Task: estimate the PBEsol result for carbon (Fd-3m, cubic) (in shear on (001) along [110], other stresses relaxed) (remark: past the first instability in r2SCAN).
Answer: Cauchy shear stress τ under 21% shear deformation 95.8 GPa, Cauchy shear stress τ under 22% shear deformation 96.2 GPa and Cauchy shear stress τ under 22.8% shear deformation 95.6 GPa

Q: What does r²SCAN give for silicon (Fd-3m, cubic) (in shear on (111) along [11-2], other stresses relaxed)?
A: The Cauchy shear stress τ under 42% shear deformation is 9.09 GPa and the Cauchy shear stress τ under 45.5% shear deformation is 8.84 GPa.